Calculated properties

## monoclinic MoReS<sub>8</sub>Ta<sub>2</sub> (Cm)
DFT (LDA) results
remark: doubtful: it includes the strain energy of another functional's geometry
ΔE<sub>f</sub>: -1.13 eV atom⁻¹

## ZnSe (zinc selenide), (110) surface slab, with a thickness of about 12 Å
DFT-HSE06 results
CBM depth below vacuum: 3.66 eV